First-principles data

Q: What does PBEsol give for Cu1 O2 Pd1 [R3̄m, #166]?
A: The lowest zone-centre optic mode frequency (negative when imaginary) is 152.3 cm^-1.

Q: What does PET-OMAD-S (machine-learned potential) give for TiTa3 [Immm] (at 8 GPa)?
A: The lowest zone-centre optic mode frequency (negative when imaginary) is 74.42 cm^-1.